Simulation summary

The 96 O atoms in a-InGaZnO4 (non-defective cell, melt-quench realization 4) was studied in r²SCAN (remark: such values missed their lab check; a learned potential made the glass), where its overall mean magnitude of the ¹⁷O NMR quadrupolar coupling C_Q equals 3.66 MHz, its average magnitude of C_Q(¹⁷O) for the 54 O atoms bonded to 3 metals equals 4.62 MHz and its average magnitude of C_Q(¹⁷O) for the 42 O atoms bonded to 4 metals equals 2.41 MHz.